* the aqueous equilibrium [WO(O2)(OH)2(H2O)2] ⇌ [WO2(O2)(OH)]⁻ + 2 H2O + H⁺, ligand, in any protonation state: peroxide: PBE0-D3(BJ)/SMD//B3LYP-D4 with 12 explicit outer waters (remark: the same calculation in ωB97M-V/SMD missed its lab check; the method's mean absolute error on like measurements is 2.2 log units) dissociation constant (pKa, 25 °C) -0.3
* acid dissociation [WO2(OH)(H2O)3]⁺ ⇌ [WO2(OH)2(H2O)2] + H⁺ in water: r²SCAN-D4/SMD//B3LYP-D4 with no outer waters and a literature proton hydration energy (remark: the same calculation in ωB97M-V/SMD missed its lab check; the method's mean absolute error on like measurements is 4.0 log units) dissociation constant (pKa, 25 °C) -6.0
* acid dissociation [NbO(OH)(H2O)4]²⁺ ⇌ [NbO(OH)2(H2O)3]⁺ + H⁺ in water: PBE0-D3(BJ)/SMD//B3LYP-D4 with no outer waters and a literature proton hydration energy (remark: the same calculation in ωB97M-V/SMD missed its lab check; the method's mean absolute error on like measurements is 4.1 log units) dissociation constant (pKa, 25 °C) -8.1
* acid dissociation [Hf(OH)3(H2O)4]⁺(aq) ⇌ [Hf(OH)4(H2O)2](aq) + H2O + H⁺(aq): LC-ωPBE-D3(BJ)/SMD//B3LYP-D4 with no outer waters and a literature proton hydration energy (remark: the same calculation in ωB97M-V/SMD missed its lab check; the method's mean absolute error on like measurements is 4.1 log units) dissociation constant (pKa, 25 °C) 1.4
* acid dissociation [Zn(C2H4NO2)(H2O)4]⁺ ⇌ [Zn(C2H4NO2)(OH)(H2O)3] + H⁺ in water, ligand, in any protonation state: glycinate: PBE0-D3(BJ)/SMD//B3LYP-D4 with no outer waters and a literature proton hydration energy (remark: the same calculation in ωB97M-V/SMD missed its lab check; the method's mean absolute error on like measurements is 4.1 log units) dissociation constant (pKa, 25 °C) 12.0
* the aqueous equilibrium H2SO4 ⇌ HSO4⁻ + H⁺, ligand, in any protonation state: sulfate: PBE0-D3(BJ)/SMD//B3LYP-D4 with no outer waters and a literature proton hydration energy (remark: the same calculation in ωB97M-V/SMD missed its lab check; the method's mean absolute error on like measurements is 3.8 log units) dissociation constant (pKa, 25 °C) -8.3
* acid dissociation [In(NO3)(H2O)5]²⁺ ⇌ [In(NO3)(OH)(H2O)4]⁺ + H⁺ in water, ligand, in any protonation state: nitrate: PBE0-D3(BJ)/SMD//B3LYP-D4 with no outer waters and a literature proton hydration energy (remark: the same calculation in ωB97M-V/SMD missed its lab check; the method's mean absolute error on like measurements is 4.1 log units) dissociation constant (pKa, 25 °C) 1.3
* acid dissociation [VO(C2HO4)(OH)(H2O)2]⁺ ⇌ [VO(C2O4)(OH)(H2O)2] + H⁺ in water, ligand, in any protonation state: oxalate: PBE0-D3(BJ)/SMD//B3LYP-D4 with no outer waters and a literature proton hydration energy (remark: the same calculation in ωB97M-V/SMD missed its lab check; the method's mean absolute error on like measurements is 4.1 log units) dissociation constant (pKa, 25 °C) -10.0
* acid dissociation [Sb(OH)4(H2O)2]⁺ ⇌ [Sb(OH)5(H2O)] + H⁺ in water: ωB97M-V/SMD//B3LYP-D4 with 12 explicit outer waters plus a DLPNO-CCSD(T) correction found without them (remark: the same calculation in ωB97M-V/SMD missed its lab check; the method's mean absolute error on like measurements is 1.9 log units) dissociation constant (pKa, 25 °C) -0.7
* formation of [WO3(OH)]⁻ from [WO2(OH)2(H2O)2] in aqueous solution with release of 2 H2O and one H⁺: PBE0-D3(BJ)/SMD//B3LYP-D4 with no outer waters and a literature proton hydration energy (remark: the same calculation in ωB97M-V/SMD missed its lab check; the method's mean absolute error on like measurements is 4.1 log units) dissociation constant (pKa, 25 °C) 0.2
* acid dissociation [AlF(H2O)5]²⁺ ⇌ [AlF(OH)(H2O)4]⁺ + H⁺ in water: ωB97M-V/SMD//B3LYP-D4 with 12 explicit outer waters plus a DLPNO-CCSD(T) correction found without them (remark: the same calculation in ωB97M-V/SMD missed its lab check; the method's mean absolute error on like measurements is 1.9 log units) dissociation constant (pKa, 25 °C) 5.6
* the aqueous equilibrium [Al(C6H5O2)(H2O)4]²⁺ ⇌ [Al(C6H4O2)(H2O)4]⁺ + H⁺, ligand, in any protonation state: catecholate: ωB97M-V/C-PCM//B3LYP-D4 with no outer waters and a literature proton hydration energy (remark: the same calculation in ωB97M-V/SMD missed its lab check) dissociation constant (pKa, 25 °C) -7.6
* aqueous deprotonation step [CoF4(H2O)2]⁻ → [CoF4(OH)(H2O)]²⁻ + H⁺: ωB97M-V/SMD//B3LYP-D4 with 12 explicit outer waters (remark: this method missed its lab check; the method's mean absolute error on like measurements is 1.6 log units) dissociation constant (pKa, 25 °C) 7.1, ΔG° of reaction at 25 °C 40.8 kJ/mol
* loss of H⁺ from the neutral complex [Cu(C3H3O4)(H2O)2] to give [Cu(C3H2O4)(H2O)2]⁻ in water, ligand, in any protonation state: malonate: ωB97M-V/SMD//B3LYP-D4 with 12 explicit outer waters (remark: this method missed its lab check; the method's mean absolute error on like measurements is 1.6 log units) dissociation constant (pKa, 25 °C) 1.9, ΔG° of reaction at 25 °C 11.0 kJ/mol
* acid dissociation [Mg(OH)(H2O)5]⁺ ⇌ [Mg(OH)2(H2O)4] + H⁺ in water: ωB97M-V/C-PCM//B3LYP-D4 with no outer waters and a literature proton hydration energy (remark: the same calculation in ωB97M-V/SMD missed its lab check) dissociation constant (pKa, 25 °C) 14.6
* the aqueous equilibrium [MoO(OH)3(H2O)] ⇌ [MoO(OH)4]⁻ + H⁺: ωB97M-V/SMD//B3LYP-D4 with no outer waters and a literature proton hydration energy (remark: this method missed its lab check; the method's mean absolute error on like measurements is 4.1 log units) dissociation constant (pKa, 25 °C) 1.6, ΔG° of reaction at 25 °C 9.3 kJ/mol
* loss of H⁺ from the neutral complex [MoO2(C3H3O4)(OH)(H2O)] to give [MoO2(C3H2O4)(OH)(H2O)]⁻ in water, ligand, in any protonation state: malonate: r²SCAN-D4/SMD//B3LYP-D4 with no outer waters and a literature proton hydration energy (remark: the same calculation in ωB97M-V/SMD missed its lab check; the method's mean absolute error on like measurements is 4.0 log units) dissociation constant (pKa, 25 °C) -2.5
* the aqueous equilibrium [Bi(H2PO4)(H2O)7]²⁺ ⇌ [Bi(H2PO4)(OH)(H2O)4]⁺ + 2 H2O + H⁺, ligand, in any protonation state: phosphate: ωB97M-V/SMD//B3LYP-D4 with 12 explicit outer waters (remark: this method missed its lab check; the method's mean absolute error on like measurements is 1.6 log units) dissociation constant (pKa, 25 °C) 3.2, ΔG° of reaction at 25 °C 18.4 kJ/mol
* [Zn(C3H4N2)(H2O)5]²⁺ = [Zn(C3H4N2)(OH)(H2O)3]⁺ + H2O + H⁺ (aqueous), ligand, in any protonation state: imidazole: PBE0-D3(BJ)/SMD//B3LYP-D4 with no outer waters and a literature proton hydration energy (remark: the same calculation in ωB97M-V/SMD missed its lab check; the method's mean absolute error on like measurements is 4.1 log units) dissociation constant (pKa, 25 °C) 8.2
* acid dissociation [Mn(H2PO4)(H2O)5]⁺ ⇌ [Mn(HPO4)(H2O)5] + H⁺ in water, ligand, in any protonation state: phosphate: ωB97M-V/C-PCM//B3LYP-D4 with no outer waters and a literature proton hydration energy (remark: the same calculation in ωB97M-V/SMD missed its lab check) dissociation constant (pKa, 25 °C) 6.4
* reaction [Ru(NH3)(H2O)5]³⁺ ⇌ [Ru(NH3)(OH)(H2O)4]²⁺ + H⁺ in aqueous solution: ωB97M-V/C-PCM//B3LYP-D4 with no outer waters and a literature proton hydration energy (remark: the same calculation in ωB97M-V/SMD missed its lab check) dissociation constant (pKa, 25 °C) -13.3
* [ScCl(H2O)7]²⁺ = [ScCl(OH)(H2O)4]⁺ + 2 H2O + H⁺ (aqueous): ωB97M-V/SMD//B3LYP-D4 with 12 explicit outer waters plus a DLPNO-CCSD(T) correction found without them (remark: the same calculation in ωB97M-V/SMD missed its lab check; the method's mean absolute error on like measurements is 1.9 log units) dissociation constant (pKa, 25 °C) 1.5
* reaction [In(C2H7NO)(H2O)4]³⁺ ⇌ [In(C2H7NO)(OH)(H2O)3]²⁺ + H⁺ in aqueous solution, ligand, in any protonation state: ethanolamine: PBE0-D3(BJ)/SMD//B3LYP-D4 with 12 explicit outer waters (remark: the same calculation in ωB97M-V/SMD missed its lab check; the method's mean absolute error on like measurements is 2.2 log units; a structure keeps a stray imaginary mode; a species may have a lower form) dissociation constant (pKa, 25 °C) 1.8
* loss of H⁺ from the neutral complex [MoO2(C2H4NO2)(C2H5NO2)(OH)] to give [MoO3(C2H4NO2)(C2H5NO2)]⁻ in water, ligand, in any protonation state: glycinate: r²SCAN-D4/SMD//B3LYP-D4 with no outer waters and a literature proton hydration energy (remark: the same calculation in ωB97M-V/SMD missed its lab check; the method's mean absolute error on like measurements is 4.0 log units) dissociation constant (pKa, 25 °C) 6.4
* the aqueous equilibrium [GeF(OH)3(H2O)] ⇌ [GeF(OH)4]⁻ + H⁺: ωB97M-V/SMD//B3LYP-D4 with 12 explicit outer waters plus a DLPNO-CCSD(T) correction found without them (remark: the same calculation in ωB97M-V/SMD missed its lab check; the method's mean absolute error on like measurements is 1.9 log units) dissociation constant (pKa, 25 °C) 6.5
* aqueous deprotonation step [NbOF4(H2O)]⁻ → [NbOF4(OH)]²⁻ + H⁺: PBE0-D3(BJ)/SMD//B3LYP-D4 with 12 explicit outer waters (remark: the same calculation in ωB97M-V/SMD missed its lab check; the method's mean absolute error on like measurements is 2.2 log units) dissociation constant (pKa, 25 °C) 5.9
* reaction [Cr(NH3)2(H2O)4]³⁺ ⇌ [Cr(NH3)2(OH)(H2O)3]²⁺ + H⁺ in aqueous solution: ωB97M-V/C-PCM//B3LYP-D4 with no outer waters and a literature proton hydration energy (remark: the same calculation in ωB97M-V/SMD missed its lab check) dissociation constant (pKa, 25 °C) -9.4
* acid dissociation [FeCl(H2O)5]²⁺ ⇌ [FeCl(OH)(H2O)4]⁺ + H⁺ in water: r²SCAN-D4/SMD//B3LYP-D4 with no outer waters and a literature proton hydration energy (remark: the same calculation in ωB97M-V/SMD missed its lab check; the method's mean absolute error on like measurements is 4.0 log units) dissociation constant (pKa, 25 °C) -3.8
* acid dissociation [ZnF(H2O)5]⁺(aq) ⇌ [ZnF(OH)(H2O)3](aq) + H2O + H⁺(aq): r²SCAN-D4/SMD//B3LYP-D4 with no outer waters and a literature proton hydration energy (remark: the same calculation in ωB97M-V/SMD missed its lab check; the method's mean absolute error on like measurements is 4.0 log units) dissociation constant (pKa, 25 °C) 9.4
* aqueous deprotonation step [TaCl2(OH)4]⁻ → [TaOCl2(OH)3]²⁻ + H⁺: ωB97M-V/SMD//B3LYP-D4 with no outer waters and a literature proton hydration energy (remark: this method missed its lab check; the method's mean absolute error on like measurements is 4.1 log units) dissociation constant (pKa, 25 °C) 4.5, ΔG° of reaction at 25 °C 25.6 kJ/mol
* the aqueous equilibrium [Co(H2PO4)(H2O)5]²⁺ ⇌ [Co(HPO4)(H2O)5]⁺ + H⁺, ligand, in any protonation state: phosphate: ωB97M-V/SMD//B3LYP-D4 with 12 explicit outer waters plus a DLPNO-CCSD(T) correction found without them (remark: the same calculation in ωB97M-V/SMD missed its lab check; the method's mean absolute error on like measurements is 1.9 log units; a structure keeps a stray imaginary mode) dissociation constant (pKa, 25 °C) -0.9
* protolytic equilibrium [Cu(SO4)(H2O)5] ⇌ H⁺ + [Cu(SO4)(OH)(H2O)3]⁻ + H2O in aqueous medium, ligand, in any protonation state: sulfate: ωB97M-V/C-PCM//B3LYP-D4 with no outer waters and a literature proton hydration energy (remark: the same calculation in ωB97M-V/SMD missed its lab check) dissociation constant (pKa, 25 °C) 6.4